Simulation summary

Task: estimate the LDA result for a substitutional Bi impurity at the Sn site in Cd2HfSnO6 (R3, No. 146) (1 in 4) (remark: doubtful).
Answer: net μ_spin per cell 0.404 μB and max. atomic spin moment ms 0.072 μB

Q: What does MS1 give for Te substituting for I in Ac3O4I (P4/mmm) (1 in 4)?
A: The net μ_spin per cell is 1 μB and the max. atomic spin moment ms is 0.258 μB.